DFT results

With r2SCAN+rVV10, we obtain for a single Pt adatom on Cu(110) a d_min(adatom–Cu) at the saddle point of the lowest-energy hopping path of 2.38 angstrom, a height above the topmost atom of the clean surface at the saddle point of the lowest-barrier hop of 1.15 angstrom, a Bader charge at the saddle point of the lowest-barrier hop of -0.59 e and a Hirshfeld spin moment (absolute value) of the diffusing adatom at the top of the lowest hopping barrier of 0.00 Bohr magnetons.